Simulation summary

formula, space group, theory, result
LaAlS₃, Pna2₁, r2SCAN, electron density of states mass 2.8 m_e; effective density of conduction states at 300 K 1.2e+20 per cm³; distance to the next conduction band 0.00 eV; hole mass 3.3 m_e; hole density of states mass 3.8 m_e; effective density of valence states at 300 K 1.8e+20 per cm³
Rb4U5O16Cl2, P21/c, r2SCAN, electron density of states mass 25 m_e; effective density of conduction states at 300 K 3.2e+21 per cm³; distance to the next conduction band 0.00 eV; hole mass 7.3 m_e; hole density of states mass 6.2 m_e; effective density of valence states at 300 K 3.9e+20 per cm³
K3NpS4, P2/c, r2SCAN+rVV10, electron density of states mass 4.2 m_e; effective density of conduction states at 300 K 2.2e+20 per cm³; distance to the next conduction band of its spin 0.11 eV; hole mass 8.1 m_e; hole density of states mass 9.4 m_e; effective density of valence states at 300 K 7.2e+20 per cm³
C₁₆H₃₂N₂O₉, C2, r2SCAN+rVV10, electron density of states mass 4.1 m_e; effective density of conduction states at 300 K 2.1e+20 per cm³; distance to the next conduction band 0.34 eV; hole mass 6.6 m_e; hole density of states mass 6.0 m_e; effective density of valence states at 300 K 3.7e+20 per cm³
Rb₅SrNbP₄, Cc, r2SCAN+rVV10, electron density of states mass 4.1 m_e; effective density of conduction states at 300 K 2e+20 per cm³; distance to the next conduction band 0.42 eV; hole mass 3.6 m_e; hole density of states mass 3.3 m_e; effective density of valence states at 300 K 1.5e+20 per cm³
LaAgP₂Se₆, P-31c, r2SCAN+rVV10, electron density of states mass 3.3 m_e; effective density of conduction states at 300 K 1.5e+20 per cm³; distance to the next conduction band 0.00 eV; hole mass 2.6 m_e; hole density of states mass 6.6 m_e; effective density of valence states at 300 K 4.3e+20 per cm³
KGaO2, Pbca, r2SCAN, electron density of states mass 0.39 m_e; effective density of conduction states at 300 K 6.2e+18 per cm³; distance to the next conduction band 0.64 eV; hole mass 9.5 m_e; hole density of states mass 13 m_e; effective density of valence states at 300 K 1.2e+21 per cm³
pyridine iodine monochloride, P-1, r2SCAN+rVV10, electron density of states mass 4.5 m_e; effective density of conduction states at 300 K 2.4e+20 per cm³; distance to the next conduction band 0.14 eV; hole mass 7.1 m_e; hole density of states mass 6.4 m_e; effective density of valence states at 300 K 4e+20 per cm³
K₃PaV₂Se₆, C2/m, r2SCAN+rVV10, electron density of states mass 21 m_e; effective density of conduction states at 300 K 2.3e+21 per cm³; distance to the next conduction band of its spin 0.04 eV; hole mass 29 m_e; hole density of states mass 18 m_e; effective density of valence states at 300 K 1.9e+21 per cm³
indium(III) chloride, R-3, r2SCAN+rVV10, electron density of states mass 0.55 m_e; effective density of conduction states at 300 K 1e+19 per cm³; distance to the next conduction band 0.71 eV; hole mass 6.2 m_e; hole density of states mass 21 m_e; effective density of valence states at 300 K 2.5e+21 per cm³
SrAcNpN₄, I4mm, r2SCAN, electron density of states mass 30 m_e; effective density of conduction states at 300 K 4.1e+21 per cm³; distance to the next conduction band 0.19 eV; hole mass 1.7 m_e; hole density of states mass 3.2 m_e; effective density of valence states at 300 K 1.4e+20 per cm³
SrAg₂MnCl₆, R-3, r2SCAN+U+rVV10, electron density of states mass 0.25 m_e; effective density of conduction states at 300 K 3.2e+18 per cm³; distance to the next conduction band of its spin 2.01 eV; distance to the conduction bottom of the other spin 0.10 eV; hole mass 7.1 m_e; hole density of states mass 8.6 m_e
LiInSiF6, P312, r2SCAN, electron density of states mass 2.1 m_e; effective density of conduction states at 300 K 7.6e+19 per cm³; distance to the next conduction band 1.35 eV; hole mass 1.6 m_e; hole density of states mass 2.4 m_e; effective density of valence states at 300 K 9.5e+19 per cm³
LiZrIrPb, F-43m, r2SCAN, electron density of states mass 3.8 m_e; effective density of conduction states at 300 K 1.9e+20 per cm³; distance to the next conduction band 0.15 eV; hole mass 0.72 m_e; hole density of states mass 3.1 m_e; effective density of valence states at 300 K 1.4e+20 per cm³
CaInNpCl₆, P-31c, r2SCAN+rVV10, electron density of states mass 31 m_e; effective density of conduction states at 300 K 4.4e+21 per cm³; distance to the next conduction band of its spin 0.00 eV; distance to the conduction bottom of the other spin 0.83 eV; hole mass 47 m_e; hole density of states mass 16 m_e
Ra₂PbTeO₆, Fm-3m, r2SCAN, electron density of states mass 0.94 m_e; effective density of conduction states at 300 K 2.3e+19 per cm³; distance to the next conduction band 2.84 eV; hole mass 0.67 m_e; hole density of states mass 2.4 m_e; effective density of valence states at 300 K 9.2e+19 per cm³
Li₂CaZrCl₈, P-1, r2SCAN+rVV10, electron density of states mass 4.3 m_e; effective density of conduction states at 300 K 2.3e+20 per cm³; distance to the next conduction band 0.20 eV; hole mass 5.4 m_e; hole density of states mass 5.5 m_e; effective density of valence states at 300 K 3.2e+20 per cm³
Ti₃Sn₇O₂₀, Cmmm, r2SCAN, electron density of states mass 1.8 m_e; effective density of conduction states at 300 K 6.2e+19 per cm³; distance to the next conduction band 0.21 eV; hole mass 1.9 m_e; hole density of states mass 1.7 m_e; effective density of valence states at 300 K 5.5e+19 per cm³
CaMnSnO4, Imma, r2SCAN+U, electron density of states mass 0.38 m_e; effective density of conduction states at 300 K 5.9e+18 per cm³; distance to the next conduction band of its spin 1.93 eV; hole mass 4.0 m_e; hole density of states mass 6.7 m_e; effective density of valence states at 300 K 4.4e+20 per cm³
KSmMgCl₆, P-31c, r2SCAN+rVV10, electron density of states mass 4.2 m_e; effective density of conduction states at 300 K 2.2e+20 per cm³; distance to the next conduction band 0.00 eV; hole mass 7.8 m_e; hole density of states mass 15 m_e; effective density of valence states at 300 K 1.4e+21 per cm³
KPbCuCl6, C2, r2SCAN+rVV10, electron density of states mass 5.7 m_e; effective density of conduction states at 300 K 3.4e+20 per cm³; distance to the next conduction band of its spin 0.33 eV; hole mass 16 m_e; hole density of states mass 12 m_e; effective density of valence states at 300 K 1.1e+21 per cm³
NaLa2BiO6, P21/c, r2SCAN, electron density of states mass 1.1 m_e; effective density of conduction states at 300 K 2.9e+19 per cm³; distance to the next conduction band 0.21 eV; hole mass 4.0 m_e; hole density of states mass 11 m_e; effective density of valence states at 300 K 8.8e+20 per cm³
K₂ErPuTe₄, P2/m, r2SCAN+rVV10, electron density of states mass 14 m_e; effective density of conduction states at 300 K 1.3e+21 per cm³; distance to the next conduction band of its spin 0.00 eV; hole mass 0.72 m_e; hole density of states mass 0.91 m_e; effective density of valence states at 300 K 2.2e+19 per cm³
K₃Ca₂UTe₆, C2/m, r2SCAN+rVV10, electron density of states mass 7.1 m_e; effective density of conduction states at 300 K 4.8e+20 per cm³; distance to the next conduction band of its spin 0.00 eV; hole mass 3.9 m_e; hole density of states mass 6.8 m_e; effective density of valence states at 300 K 4.5e+20 per cm³